Relaxed structures from a DFT study of interstitial O near the interface of amorphous Al2O3 on amorphous InGa3Zn2O8

They can include metastable forms and reference structures, such as a clean host or a free molecule. Learned potentials proposed many of the starting structures, and made any amorphous part.

A periodic cell (Al52Ga30In10O159Zn20, charge -1, net moment 1 μB), relaxed in r2SCAN:
271
Lattice="11 0 0 0 11 0 0 0 25.3497" pbc="T T T"
Ga 8.354 3.878 0.224
O 7.857 9.367 0.225
O 0.281 9.896 0.269
In 2.506 3.89 0.41
Zn 7.538 0.327 0.711
Zn 3.608 0.666 0.688
O 5.624 7.152 0.732
Ga 9.579 9.085 0.912
Ga 5.53 5.204 0.99
Ga 3.428 7.316 1.015
O 3.671 5.448 1.142
O 8.922 5.449 1.136
O 5.769 3.168 1.219
In 10.951 6.183 1.215
O 1.499 7.711 1.187
O 8.982 2.799 1.602
O 2.963 2.283 1.663
Zn 10.922 2.868 1.661
O 3.294 10.084 1.726
O 0.351 0.987 1.753
Zn 1.447 9.689 1.876
O 8.983 10.543 2.132
O 6.267 0.344 2.178
O 0.744 4.474 2.296
O 9.839 7.778 2.294
Ga 6.003 2.081 2.652
O 5.972 5.471 2.832
Zn 8.259 6.339 2.756
O 3.927 7.783 2.78
O 7.257 7.952 3.118
Ga 10.275 0.388 3.151
Zn 8.712 3.565 3.316
Ga 2.767 2.006 3.443
Ga 5.61 7.259 3.372
Ga 3.852 9.83 3.453
In 7.301 9.984 3.453
O 0.366 9.828 3.558
O 4.591 2.521 3.881
O 0.947 6.744 3.869
Ga 10.688 8.075 3.911
O 7.257 2.41 3.956
Zn 4.749 4.573 3.99
Ga 1.211 4.825 4.044
O 2.88 0.342 4.125
O 9.926 1.83 4.289
O 8.638 5.173 4.303
O 5.439 9.731 4.337
Zn 2.808 7.131 4.381
O 1.674 2.941 4.551
O 3.034 5.196 4.649
O 3.05 8.894 5.045
Zn 1.616 10.218 5.044
O 8.604 10.616 4.987
O 5.177 7.147 5.195
Ga 8.202 1.437 5.267
Ga 5.304 2.357 5.625
O 10.015 8.044 5.578
O 5.749 4.162 5.714
Zn 10.692 2.844 5.844
O 0.397 4.721 5.76
Ga 4.834 8.896 6.005
O 6.519 1.115 6.137
In 7.691 4.872 6.163
O 8.697 2.804 6.525
In 2.313 3.988 6.53
Zn 10.714 6.414 6.521
Zn 4.712 5.927 6.574
In 8.806 9.304 6.732
O 0.922 10.566 6.726
O 3.814 2.355 6.79
O 6.659 9.149 6.867
O 4.396 10.534 6.999
Zn 2.281 0.85 7.178
O 0.99 2.462 7.373
O 9.208 5.553 7.399
O 1.155 7.274 7.46
Ga 6.276 10.847 7.57
O 3.365 5.249 7.718
O 6.297 5.817 7.716
O 4.319 8.005 7.814
Ga 0.883 9.033 7.767
O 8.481 7.557 7.986
O 8.379 0.066 8.056
In 8.042 2.189 8.518
Ga 4.393 2.023 8.562
O 10.218 9.312 8.573
O 6.072 1.36 8.746
Zn 2.719 6.872 8.662
In 6.328 7.763 8.734
Ga 3.913 9.745 8.655
O 3.148 0.78 8.971
O 2.167 9.34 9.012
Ga 0.449 2.603 9.158
Ga 5.643 4.836 9.198
Zn 8.921 5.01 9.25
O 9.729 3.162 9.442
O 7.259 3.974 9.365
O 5.658 9.853 9.403
O 4.458 3.446 9.681
Ga 9.328 7.962 9.711
Ga 9.601 10.82 9.703
O 0.185 0.862 9.822
O 1.578 3.95 9.791
O 4.977 6.327 10.047
Zn 1.84 10.953 10.232
O 9.97 6.298 10.264
O 7.609 7.711 10.387
O 8.255 0.997 10.509
Zn 6.357 0.281 10.568
O 2.08 6.935 10.619
Ga 3.024 3.446 10.854
O 9.767 9.44 11.017
In 0.666 5.457 11.094
O 3.002 9.852 11.328
O 2.482 1.827 11.548
In 9.163 2.57 11.622
Zn 7.898 6.338 11.768
Ga 4.5 6.382 11.821
O 10.982 3.57 11.947
Ga 2.214 8.319 11.877
O 5.359 1.038 12.042
O 3.542 4.725 12.079
O 8.284 4.476 12.164
Zn 3.654 0.262 12.451
O 6.118 6.785 12.582
Ga 1.098 1.587 12.793
Ga 9.852 9.075 12.822
O 10.315 1.141 12.851
O 3.529 7.517 12.965
O 0.672 8.362 13.008
O 8.572 7.755 13.133
O 0.589 5.682 13.241
Ga 6.206 1.872 13.403
O 1.986 0.113 13.506
O 8.046 2.121 13.617
Ga 6.796 8.216 13.573
O 6.009 3.682 13.657
Al 0.061 4.079 13.658
Zn 4.135 4.144 13.778
Al 7.849 4.091 13.831
O 6.617 10.018 13.779
O 1.297 2.893 14.064
Al 0.731 7.074 14.256
O 9.741 10.029 14.416
Ga 9.479 0.947 14.581
O 9.577 4.044 14.607
O 7.527 5.58 14.833
Al 3.773 7.517 14.804
O 4.24 5.72 15.022
O 5.547 1.363 15.113
O 5.803 7.629 15.127
O 3.398 9.313 15.093
Al 2.042 10.495 15.127
O 2.126 6.791 15.24
Al 6.517 10.843 15.303
O 10.4 7.292 15.36
O 3.331 3.437 15.502
Al 5.907 5.804 15.634
Al 8.83 6.502 15.704
Al 1.49 2.527 15.834
O 8.107 0.379 15.911
O 10.585 1.913 15.904
Al 2.596 5.144 15.884
Al 9.995 9.009 15.921
O 2.34 0.974 16.037
O 0.719 9.684 16.04
O 0.905 4.295 16.14
O 8.318 8.218 16.1
Al 4.837 2.702 16.163
Al 9.898 3.588 16.395
O 5.863 4.131 16.486
O 5.791 9.824 16.522
Al 6.642 8.226 16.744
Al 4.121 9.381 16.726
O 8.175 2.888 16.943
O 9.069 5.205 16.938
O 4.123 7.675 17.026
O 6.741 6.381 17.198
Al 7.395 4.44 17.352
Al 8.07 1.228 17.472
O 2.734 5.331 17.627
O 4.407 1.951 17.66
O 2.973 10.216 17.651
O 1.646 2.539 17.81
Al 1.217 9.636 17.77
Al 2.778 1.039 17.917
O 10.289 9.126 18.12
O 10.402 3.472 18.22
Al 1.271 4.361 18.218
Al 2.971 7.002 18.164
O 1.503 7.973 18.234
O 6.642 0.634 18.333
O 9.459 0.826 18.493
O 6.949 8.557 18.469
O 0.99 0.21 18.601
Al 0.028 1.815 18.552
O 0.219 5.754 18.578
Al 7.349 6.849 18.934
Al 9.569 5.071 18.95
Al 10.85 7.453 18.951
O 7.607 4.788 19.083
O 9.092 6.88 19.103
Al 5.238 1.57 19.209
Al 9.557 10.255 19.35
Al 6.482 10.082 19.379
O 3.506 0.948 19.673
O 4.836 9.364 19.671
O 3.559 6.829 19.799
O 1.962 4.263 20.031
O 6.061 2.924 20.128
O 6.062 6.457 20.098
O 8.059 10.084 20.237
O 0.558 1.892 20.272
Al 1.081 0.15 20.487
Al 6.245 4.713 20.516
O 5.821 0.477 20.627
O 2.209 9.748 20.598
O 9.877 4.708 20.675
O 0.291 7.505 20.675
Al 5.007 7.841 20.659
Al 3.883 10.485 20.681
Al 3.025 5.49 20.793
O 10.535 10.323 20.785
Al 1.405 3.055 21.215
O 4.457 4.603 21.373
Al 6.661 1.835 21.48
Al 0.143 5.831 21.525
Al 1.835 8.148 21.532
O 6.346 8.58 21.649
O 1.901 6.246 21.924
O 3.689 8.211 21.906
Al 7.705 9.572 21.9
O 8.342 2.342 21.973
O 7.275 4.879 22.034
Al 8.962 4.216 22.14
O 2.773 2.451 22.238
O 1.107 0.388 22.29
O 0.511 3.984 22.386
O 4.016 10.939 22.49
Al 10.724 10.169 22.598
Al 4.214 3.399 22.653
O 9.192 9.052 22.726
O 5.71 2.47 22.843
O 9.877 6.032 22.765
O 7.199 0.091 22.87
Al 2.578 0.832 23.047
O 0.915 8.819 23.038
O 5.078 6.375 23.432
Al 8.528 1.355 23.463
Al 6.65 5.751 23.457
Al 9.321 7.465 23.544
Al 4.294 7.898 23.5
Al 5.47 10.79 23.538
O 10.031 0.475 23.88
O 9.322 3.767 23.937
Al 0.087 3.972 24.056
O 7.657 7.095 24.052
O 5.454 9.133 24.174
O 4.093 3.478 24.416
O 2.165 0.56 24.705
O 2.963 8.002 24.651
Al 5.755 2.604 24.77
O 6.678 4.551 24.831
Al 1.136 8.377 24.778
O 5.18 0.865 24.904
O 7.585 1.921 24.866
O 0.965 5.171 24.983
O 10.34 7.702 24.98
O 0.561 2.598 25.068
Al 6.653 8.176 25.083
Al 0.45 0.752 25.225

A periodic cell (Al52Ga30In10O159Zn20, charge -2), relaxed in r2SCAN:
271
Lattice="11 0 0 0 11 0 0 0 25.3497" pbc="T T T"
Ga 8.358 3.944 0.222
O 7.872 9.377 0.213
O 0.283 9.9 0.278
In 2.501 3.921 0.389
Zn 7.566 0.328 0.731
Zn 3.577 0.679 0.692
O 5.584 7.189 0.657
Ga 5.536 5.235 0.924
Ga 9.579 9.089 0.948
Ga 3.452 7.352 0.988
O 3.68 5.47 1.12
O 8.917 5.517 1.115
O 5.784 3.179 1.187
O 1.513 7.713 1.177
In 10.954 6.211 1.257
O 2.966 2.32 1.633
O 8.989 2.857 1.576
O 0.353 1.004 1.721
Zn 10.933 2.885 1.671
O 3.299 10.061 1.676
Zn 1.451 9.664 1.897
O 8.985 10.559 2.136
O 6.269 0.339 2.178
O 0.741 4.502 2.312
O 9.857 7.815 2.36
Ga 6.043 2.092 2.619
O 6.037 5.524 2.728
O 3.953 7.82 2.748
Zn 8.271 6.373 2.786
Ga 10.31 0.39 3.129
O 7.249 8.014 3.067
Zn 8.732 3.628 3.305
Ga 5.628 7.277 3.331
Ga 2.836 2.07 3.427
Ga 3.88 9.85 3.412
In 7.305 10.023 3.517
O 0.384 9.85 3.583
O 4.651 2.583 3.833
Zn 4.75 4.631 3.83
O 7.318 2.408 3.904
O 0.941 6.807 3.9
O 2.923 0.378 4.009
Ga 10.668 8.12 4.024
Ga 1.24 4.879 4.05
O 10.008 1.851 4.221
O 8.708 5.217 4.299
Zn 2.827 7.17 4.367
O 5.425 9.816 4.392
O 1.73 2.965 4.542
O 3.07 5.236 4.532
O 3.038 8.951 5.009
Zn 1.661 10.379 5.026
O 8.639 10.624 5.015
O 5.133 7.18 5.123
Ga 8.327 1.465 5.205
O 5.888 4.349 5.47
Ga 5.463 2.572 5.57
O 10.059 8.116 5.739
Zn 10.746 2.896 5.845
O 0.507 4.773 5.772
Ga 4.776 8.858 5.984
O 6.595 1.229 6.069
In 7.824 4.889 6.25
O 8.822 2.812 6.432
In 2.39 3.903 6.488
Zn 4.849 5.835 6.468
Zn 10.874 6.442 6.647
O 1.137 10.699 6.749
O 4.027 2.413 6.753
O 6.663 9.254 6.853
In 8.846 9.373 6.922
O 4.291 10.556 7.122
Ga 6.104 10.939 7.265
Zn 2.537 0.899 7.388
O 0.995 2.504 7.364
O 9.338 5.619 7.409
O 1.376 7.34 7.526
O 3.502 5.144 7.618
O 6.419 6.025 7.574
O 4.343 8.013 7.71
Ga 1.159 9.13 7.727
O 8.863 0.221 8
O 6.518 3.47 8.087
In 8.069 2.119 8.4
Ga 4.838 2.365 8.527
Zn 2.95 6.713 8.643
O 10.565 9.338 8.622
O 6.111 0.994 8.782
In 6.353 7.713 8.822
O 8.307 8.291 8.759
Ga 4.086 9.556 8.767
O 2.328 9.752 8.984
O 3.194 1.585 9.129
Ga 0.401 2.719 9.111
Ga 5.901 4.947 9.166
Zn 9.091 5.221 9.232
O 9.61 3.261 9.421
Ga 9.765 10.896 9.661
O 1.606 3.997 9.764
O 4.76 6.41 9.831
Ga 9.793 8.079 9.781
O 5.6 9.492 9.797
O 0.249 1.03 9.935
O 4.795 3.564 9.946
O 7.389 5.733 9.978
Zn 2.09 0.292 10.223
O 10.242 6.425 10.341
O 8.283 0.976 10.482
Zn 6.395 0.135 10.578
Ga 3.115 3.285 10.65
O 2.255 7.03 10.696
O 9.783 9.504 11.042
In 0.909 5.443 11.175
O 2.983 9.942 11.376
In 9.203 2.512 11.585
Ga 4.227 6.448 11.622
O 2.533 1.852 11.691
Zn 7.7 6.097 11.836
O 0.004 3.546 11.925
O 5.383 0.965 12.041
O 3.347 4.737 11.978
Ga 2.188 8.45 11.955
O 8.275 4.291 12.248
O 5.944 6.89 12.341
Zn 3.665 0.274 12.552
Ga 1.073 1.583 12.813
Ga 9.785 9.025 12.822
O 10.284 1.141 12.9
O 8.416 7.746 12.901
O 3.447 7.535 13.013
O 0.609 8.338 13.024
O 0.578 5.642 13.281
Ga 6.167 1.824 13.406
O 1.934 0.092 13.546
Ga 6.655 8.196 13.466
Al 0 4.043 13.631
Zn 4.076 4.176 13.643
O 7.992 2.041 13.739
O 5.945 3.632 13.686
O 6.572 9.985 13.779
Al 7.83 3.957 13.903
O 1.216 2.873 14.109
Al 0.71 7.046 14.269
O 9.665 9.979 14.401
Ga 9.434 0.917 14.607
O 9.56 3.995 14.645
O 7.495 5.535 14.791
Al 3.731 7.485 14.813
O 4.195 5.68 14.997
O 5.498 1.309 15.12
O 5.766 7.574 15.074
O 3.343 9.286 15.118
Al 1.991 10.471 15.154
O 2.084 6.764 15.285
O 10.327 7.258 15.312
Al 6.489 10.806 15.306
O 3.286 3.407 15.477
Al 5.869 5.746 15.598
Al 8.774 6.452 15.714
O 8.083 0.3 15.947
Al 1.456 2.502 15.855
Al 2.572 5.098 15.879
Al 9.934 8.974 15.896
O 10.55 1.863 15.96
O 0.652 9.657 16.049
O 2.302 0.947 16.063
Al 4.788 2.672 16.133
O 8.274 8.172 16.091
O 0.875 4.264 16.204
Al 9.88 3.55 16.418
O 5.832 4.092 16.473
O 5.749 9.778 16.507
Al 6.588 8.179 16.716
Al 4.08 9.356 16.738
O 8.138 2.846 16.947
O 9.028 5.164 16.942
O 4.114 7.644 17.021
O 6.711 6.339 17.166
Al 7.355 4.395 17.355
Al 8.039 1.187 17.481
O 2.726 5.298 17.627
O 4.376 1.932 17.652
O 2.927 10.184 17.663
O 1.617 2.51 17.835
Al 1.167 9.606 17.78
Al 2.748 1.014 17.924
O 10.262 9.093 18.15
O 10.356 3.444 18.244
Al 1.248 4.339 18.208
Al 2.947 6.972 18.151
O 1.475 7.939 18.224
O 6.602 0.595 18.325
O 6.91 8.518 18.446
O 9.422 0.804 18.516
O 0.946 0.182 18.611
Al 10.994 1.79 18.556
O 0.188 5.726 18.579
Al 7.317 6.819 18.915
Al 9.54 5.042 18.958
Al 10.821 7.423 18.955
O 7.574 4.757 19.079
O 9.059 6.848 19.097
Al 5.21 1.538 19.2
Al 6.454 10.043 19.368
Al 9.536 10.233 19.361
O 3.48 0.919 19.672
O 4.803 9.338 19.652
O 3.532 6.812 19.791
O 1.936 4.25 20.029
O 6.043 2.89 20.121
O 6.029 6.426 20.075
O 8.031 10.047 20.224
O 0.532 1.877 20.28
Al 1.052 0.135 20.491
Al 6.217 4.684 20.504
O 5.796 0.444 20.618
Al 4.981 7.815 20.641
O 2.172 9.728 20.59
O 9.849 4.697 20.689
O 0.265 7.484 20.676
Al 3.853 10.45 20.678
Al 3.003 5.474 20.786
O 10.503 10.317 20.8
Al 1.383 3.045 21.214
O 4.437 4.579 21.352
Al 6.645 1.795 21.473
Al 0.125 5.815 21.538
Al 1.809 8.136 21.533
O 6.333 8.55 21.615
O 1.89 6.241 21.921
O 3.671 8.221 21.887
Al 7.681 9.55 21.892
O 8.324 2.329 21.967
O 7.254 4.87 22.016
Al 8.928 4.186 22.136
O 2.758 2.444 22.232
O 1.093 0.374 22.289
O 0.507 3.99 22.387
O 3.993 10.931 22.479
Al 4.205 3.385 22.641
Al 10.701 10.165 22.608
O 9.17 9.05 22.729
O 7.179 0.09 22.84
O 5.695 2.446 22.83
O 9.876 6.038 22.784
Al 2.562 0.828 23.041
O 0.887 8.807 23.038
Al 6.639 5.774 23.422
O 5.061 6.378 23.372
Al 8.512 1.345 23.463
Al 4.29 7.909 23.479
Al 5.448 10.811 23.527
Al 9.32 7.471 23.562
O 10.018 0.472 23.876
O 9.304 3.767 23.926
O 7.641 7.114 24.028
Al 0.07 3.991 24.057
O 5.46 9.148 24.133
O 4.098 3.499 24.398
O 2.956 8.018 24.624
O 2.151 0.567 24.695
Al 5.75 2.593 24.764
O 6.684 4.581 24.8
Al 1.127 8.385 24.784
O 5.142 0.873 24.893
O 7.567 1.899 24.859
O 0.943 5.19 24.991
O 10.328 7.714 25.004
O 0.553 2.612 25.053
Al 6.656 8.21 25.062
Al 0.444 0.761 25.224

A periodic cell (Al52Ga30In10O159Zn20, charge -1, net moment 1 μB), relaxed in r2SCAN:
271
Lattice="11 0 0 0 11 0 0 0 25.3497" pbc="T T T"
Ga 8.362 3.911 0.217
O 7.865 9.372 0.226
O 0.288 9.892 0.283
In 2.518 3.914 0.38
Zn 7.544 0.321 0.726
Zn 3.586 0.676 0.692
O 5.595 7.187 0.688
Ga 5.551 5.23 0.932
Ga 9.579 9.086 0.942
Ga 3.458 7.337 0.999
O 3.691 5.456 1.145
O 8.914 5.487 1.125
O 5.794 3.178 1.196
In 10.946 6.201 1.246
O 1.517 7.7 1.192
O 2.971 2.319 1.643
O 9.01 2.828 1.574
O 0.371 1.004 1.718
Zn 10.957 2.889 1.653
O 3.303 10.066 1.698
Zn 1.457 9.647 1.894
O 8.985 10.55 2.145
O 6.274 0.348 2.201
O 0.726 4.509 2.336
O 9.853 7.804 2.354
Ga 6.048 2.102 2.635
O 6.035 5.516 2.752
Zn 8.271 6.363 2.777
O 3.952 7.806 2.772
Ga 10.318 0.392 3.107
O 7.258 7.998 3.11
Zn 8.752 3.617 3.282
Ga 5.631 7.271 3.346
Ga 2.828 2.071 3.434
Ga 3.885 9.865 3.428
In 7.308 10.014 3.517
O 0.379 9.843 3.58
O 4.646 2.599 3.845
Zn 4.717 4.633 3.816
O 7.316 2.436 3.928
O 0.917 6.804 3.948
O 2.93 0.388 4.046
Ga 10.643 8.123 4.019
Ga 1.22 4.879 4.072
O 10.004 1.821 4.236
O 8.733 5.201 4.29
Zn 2.796 7.18 4.357
O 5.427 9.806 4.407
O 1.722 2.973 4.553
O 3.063 5.247 4.585
O 3.034 8.947 5.019
Zn 1.647 10.37 5.016
O 8.598 10.613 5.051
Ga 8.317 1.456 5.21
O 5.159 7.185 5.165
O 5.873 4.376 5.489
Ga 5.45 2.588 5.583
O 10.025 8.112 5.734
Zn 10.772 2.847 5.827
O 0.491 4.759 5.806
Ga 4.752 8.872 5.998
O 6.579 1.243 6.081
In 7.837 4.833 6.198
O 8.825 2.81 6.44
In 2.392 3.926 6.508
Zn 4.843 5.845 6.467
Zn 10.84 6.444 6.611
O 1.103 10.679 6.737
O 4.005 2.432 6.754
O 6.632 9.245 6.893
In 8.816 9.361 6.934
O 4.269 10.556 7.116
Ga 6.087 10.945 7.265
Zn 2.49 0.896 7.357
O 1.006 2.502 7.366
O 9.263 5.679 7.401
O 1.342 7.316 7.517
O 6.411 6.034 7.623
O 3.537 5.163 7.65
O 4.306 8.024 7.735
Ga 1.113 9.108 7.709
O 8.824 0.217 8.005
O 6.479 3.47 8.08
In 8.039 2.12 8.405
Ga 4.787 2.324 8.533
O 10.5 9.311 8.58
Zn 2.911 6.736 8.658
O 6.098 0.996 8.784
In 6.272 7.78 8.823
O 8.244 8.267 8.807
Ga 4.024 9.601 8.778
O 2.258 9.695 8.999
O 3.179 1.488 9.095
Ga 0.408 2.705 9.113
Ga 5.822 4.91 9.171
Zn 9.114 5.173 9.211
O 9.614 3.256 9.401
Ga 9.738 10.898 9.655
O 1.605 3.995 9.769
Ga 9.757 8.081 9.788
O 5.535 9.53 9.812
O 0.229 1.02 9.92
O 4.746 3.528 9.946
O 4.784 6.405 9.851
O 7.387 5.614 9.955
Zn 2.057 0.271 10.222
O 10.198 6.415 10.332
O 8.266 0.993 10.48
Zn 6.372 0.154 10.588
Ga 3.092 3.314 10.713
O 2.245 7.015 10.686
O 9.8 9.514 11.03
In 0.873 5.452 11.171
O 2.981 9.94 11.36
In 9.201 2.502 11.603
Ga 4.243 6.448 11.642
O 2.514 1.84 11.673
Zn 7.72 6.131 11.803
O 10.982 3.562 11.923
Ga 2.193 8.445 11.943
O 5.369 0.988 12.041
O 3.367 4.744 12.002
O 8.289 4.342 12.213
O 5.978 6.915 12.304
Zn 3.672 0.261 12.546
Ga 1.083 1.557 12.828
Ga 9.803 9.042 12.819
O 10.295 1.124 12.89
O 8.427 7.763 12.86
O 3.467 7.544 13.001
O 0.616 8.333 13.007
O 0.591 5.645 13.276
Ga 6.174 1.847 13.396
O 1.95 0.074 13.543
Ga 6.675 8.212 13.464
Al 0.016 4.046 13.636
O 8.01 2.069 13.679
O 5.965 3.66 13.652
Zn 4.086 4.174 13.672
O 6.583 10.002 13.76
Al 7.835 3.992 13.879
O 1.234 2.869 14.094
Al 0.714 7.051 14.267
O 9.678 9.981 14.401
Ga 9.445 0.92 14.602
O 9.559 3.998 14.624
O 7.506 5.562 14.77
Al 3.742 7.496 14.813
O 4.207 5.693 14.994
O 5.513 1.331 15.106
O 5.778 7.587 15.057
O 3.362 9.293 15.113
Al 2.01 10.473 15.162
O 2.094 6.774 15.273
O 10.332 7.264 15.306
Al 6.493 10.819 15.292
O 3.3 3.417 15.47
Al 5.883 5.759 15.593
Al 8.777 6.465 15.72
Al 1.462 2.507 15.849
O 8.086 0.325 15.924
O 10.557 1.871 15.937
Al 2.576 5.109 15.875
Al 9.95 8.979 15.906
O 0.668 9.659 16.045
O 2.315 0.957 16.054
Al 4.798 2.68 16.136
O 8.281 8.188 16.081
O 0.881 4.269 16.179
Al 9.882 3.553 16.409
O 5.848 4.1 16.455
O 5.761 9.788 16.495
Al 6.601 8.191 16.712
Al 4.094 9.361 16.737
O 8.146 2.849 16.939
O 9.034 5.165 16.929
O 4.125 7.648 17.012
O 6.727 6.35 17.153
Al 7.365 4.396 17.351
Al 8.046 1.19 17.475
O 2.73 5.304 17.62
O 4.385 1.94 17.651
O 2.936 10.191 17.652
O 1.622 2.516 17.825
Al 1.178 9.609 17.779
Al 2.757 1.021 17.923
Al 2.959 6.976 18.149
O 10.268 9.096 18.134
O 10.364 3.446 18.234
Al 1.258 4.342 18.211
O 1.486 7.943 18.221
O 6.611 0.598 18.32
O 6.918 8.525 18.441
O 9.432 0.802 18.504
O 0.958 0.187 18.608
Al 0.001 1.794 18.559
O 0.195 5.727 18.572
Al 7.326 6.825 18.912
Al 9.548 5.043 18.956
Al 10.831 7.424 18.951
O 7.582 4.763 19.073
O 9.068 6.851 19.087
Al 5.22 1.544 19.2
Al 6.462 10.048 19.368
Al 9.542 10.232 19.356
O 3.491 0.923 19.668
O 4.812 9.34 19.652
O 3.543 6.813 19.788
O 1.948 4.25 20.025
O 6.05 2.895 20.122
O 6.04 6.431 20.074
O 8.04 10.047 20.224
O 0.541 1.878 20.278
Al 1.06 0.135 20.491
Al 6.225 4.689 20.505
O 5.807 0.447 20.616
Al 4.989 7.817 20.642
O 2.184 9.73 20.591
O 9.856 4.699 20.685
O 0.272 7.485 20.673
Al 3.864 10.456 20.677
Al 3.012 5.477 20.786
O 10.512 10.313 20.795
Al 1.395 3.045 21.212
O 4.447 4.585 21.358
Al 6.654 1.8 21.473
Al 0.132 5.816 21.536
Al 1.817 8.134 21.531
O 6.337 8.55 21.623
O 1.896 6.24 21.919
O 3.677 8.212 21.89
Al 7.689 9.549 21.892
O 8.332 2.328 21.968
O 7.261 4.87 22.018
Al 8.937 4.186 22.135
O 2.766 2.442 22.233
O 1.098 0.372 22.29
O 0.516 3.99 22.383
O 4.004 10.931 22.48
Al 4.213 3.383 22.639
Al 10.709 10.159 22.605
O 9.177 9.046 22.73
O 7.188 0.086 22.848
O 5.703 2.442 22.834
O 9.884 6.033 22.786
Al 2.569 0.823 23.039
O 0.895 8.802 23.041
Al 6.647 5.768 23.428
O 5.068 6.376 23.404
Al 8.521 1.342 23.463
Al 4.292 7.905 23.484
Al 5.457 10.806 23.529
Al 9.325 7.466 23.559
O 10.026 0.467 23.881
O 9.316 3.76 23.926
O 7.649 7.108 24.038
Al 0.08 3.987 24.052
O 5.458 9.144 24.143
O 4.108 3.492 24.4
O 2.961 8.008 24.638
O 2.164 0.557 24.697
Al 5.758 2.592 24.764
O 6.69 4.572 24.805
Al 1.133 8.377 24.785
O 5.162 0.865 24.905
O 7.577 1.903 24.863
O 0.571 2.607 25.049
O 0.953 5.18 24.998
O 10.331 7.707 25.007
Al 6.655 8.201 25.064
Al 0.453 0.754 25.216
